Q: What does r²SCAN+rVV10//rev-vdW-DF2 give for an adsorbed H atom on the Al-terminated Al3Ta(110) surface precovered with 3.6 N(CH3)2/nm² (1.4 nm² cell) (remark: the same calculation in rev-vdW-DF2 missed its lab check on clean surfaces)?
A: The formation energy relative to H2(g) is -0.39 eV and the adsorption energy penalty vs. the clean surface (positive = weaker binding) is -0.44 eV.

Task: estimate the HISS result for O interstitial near the m-HfO2(001)/a-SiO2 interface (0.3 Å into the monoclinic HfO2 from interface 2, bonded to 2 O at charge +2, bonded to 2 Hf + 1 Si at charge -2, Fermi level at the VBM of monoclinic HfO2, against O2 molecules) (remark: one site in one model; not checked against measurements).
Answer: E^f (q = +2) -2.62 eV, E^f (q = 0) 0.86 eV, E^f (q = -1) 4.20 eV and E^f (q = -2) 7.07 eV

Task: estimate the hybrid DFT (HSE06) result for H_i close to the Ge(001)–Al2O3 boundary (0.7 Å into the amorphous Al2O3 from interface 1, the upper (001) face of Ge against Al2O3, bonded to 1 O at charge +1, bonded to 1 O at charge -1, Fermi level at the VBM of Ge, against H2 molecules) (remark: one site in one model; its depth differs with its charge; not checked against measurements).
Answer: E^f (q = +1) -1.72 eV

Q: What does hybrid DFT (HSE06) give for an O vacancy near the interface of orthorhombic HfO2(100) on amorphous Al2O3 (3.9 Å into the amorphous Al2O3 from interface 2, at a site bonded to 3 Al, Fermi level at the VBM of orthorhombic HfO2, against O2 molecules) (remark: one site in one model; not checked against measurements)?
A: The E^f (q = +1) is 2.91 eV and the E^f (q = 0) is 6.38 eV.

Q: What does HISS give for Al on Si's site near the interface of SiO2 on the polar faces of 4H-SiC (0.6 Å into the 4H-SiC from interface 1, the Si face, (0001), of 4H-SiC against SiO2, at a site bonded to 3 C + 1 O, Fermi level at the VBM of 4H-SiC, against fcc Al and Si) (remark: one site in one model; a hybrid's energy for a metal is a doubtful reference; not checked against measurements)?
A: The E^f (q = 0) is 1.90 eV and the E^f (q = -1) is 2.33 eV.

Q: What does HISS give for H_i close to the Si(001)–HfO2 boundary (0.1 Å into the amorphous HfO2 from interface 2, the lower (001) face of Si against HfO2, bonded to 2 Si at charge +1, bonded to 1 Si at charge -1, Fermi level at the VBM of Si, against H2 molecules) (remark: one site in one model; its rebonding leaves an atom further out short of a bond; not checked against measurements)?
A: The E^f (q = 0) is 0.92 eV.

Q: What does r²SCAN+rVV10//rev-vdW-DF2 give for cyclo[CCHCHCHCH] on the Si/Ti-terminated C54 TiSi2(131) surface (a < b < c setting) (remark: the same calculation in rev-vdW-DF2 missed its lab check)?
A: The formation energy referenced to gas-phase CH4 and H2 is 4.93 eV.

Task: estimate the optB88-vdW//rev-vdW-DF2 result for CF3CO adsorbed on Ir(100) (remark: the same calculation in rev-vdW-DF2 missed its lab check).
Answer: formation energy referenced to gas-phase H2O, CH4, HF and H2 3.04 eV

Q: What does optB88-vdW//rev-vdW-DF2 give for SiH2Cl* on Si-terminated tetragonal WSi2(112) with F* preadsorbed at 12.1 nm⁻² (1.24 nm² cell) (remark: the same calculation in rev-vdW-DF2 missed its lab check on clean surfaces; the surface itself rearranges; the layer rearranges into a higher form than its reference, and a lower one may exist; the layer has a lower arrangement that the search missed; the search may have missed a lower arrangement of the layer; may include a further rebuilding of the surface)?
A: The formation energy taking SiH4(g), HCl(g) and H2(g) as reference states is -1.33 eV and the adsorption energy penalty vs. the clean surface (positive = weaker binding) is 0.43 eV.

Q: What does r²SCAN+rVV10//rev-vdW-DF2 give for CCCHCCF adsorbed on Al/Cu-terminated θ-CuAl2(101) (remark: the same calculation in rev-vdW-DF2 missed its lab check)?
A: The formation energy taking CH4(g), HF(g) and H2(g) as reference states is 9.49 eV.

Q: What does DFT (r2SCAN) give for an O monovacancy near the interface of Al2O3-capped, In-terminated InP(001) (3.5 Å into the amorphous Al2O3 from interface 1, the upper cation-terminated (001) face of InP against Al2O3, at a site bonded to 3 Al, Fermi level at the VBM of InP, against O2 molecules) (remark: one site in one model; not checked against measurements)?
A: The E^f (q = +1) is 6.39 eV and the E^f (q = 0) is 6.98 eV.

Q: What does rev-vdW-DF2 give for Pt(CH3)3Cp adsorbed on Pt(111) (remark: this method missed its lab check)?
A: The formation energy (against Pt(CH3)3Cp(g)) is -1.28 eV and the formation energy E_f with respect to solid platinum and gaseous CH4 and H2 is 8.06 eV.